ensemble Monte Carlo (on r2SCAN's valleys corrected by HSE06, with an input set by hand) run on ordered Mg0.8Zn0.2Se (space group I-4), bands: hse06, direction: fastest, kelvin: 300, field: 100, length: 50, height: 1.34 (remark: with an input chosen by hand) finished: mean electron velocity over the first 50 nm of travel (E = 100 kV/cm) = 2.00 10⁷ cm/s, electron drift mobility in the field direction from Monte Carlo simulation = 400 cm2/V·s
r²SCAN run on KBaGdWO6 (space group F-43m) (remark: the magnetic order is undecided) finished: net magnetization = 0.70 μB per atom
HSE06, with r2SCAN's spin-orbit correction run on Bi2MgO5 (space group Pbca) finished: calculated bandgap of the photodiode absorber = 1.67 eV
r²SCAN run on MnSb2O4 (space group P42/mbc), (100) surface finished: γ_surf = 0.41 J m⁻²